Calculated properties

Ba2Ag5BiSe3S3 (Cm) / rev-vdW-DF2 (remark: doubtful: it includes the strain energy of another functional's geometry) / ΔH_mix relative to Ba2Ag5BiS6 (C2/m) and Ba2Ag5BiSe6 (C2/m) 7.508 meV per atom